| Crystal | Space group | Case | Functional | ΔE_sub [eV] |
|---|---|---|---|---|
| ZrIBr2 | #38 | Te_I defect, 1 in 8 | HSE06+D3(BJ) | 0.92 |
| NbCuAl2 | P4/mmm | Pd substituting for Cu, 1 in 8 | r²SCAN | -0.73 |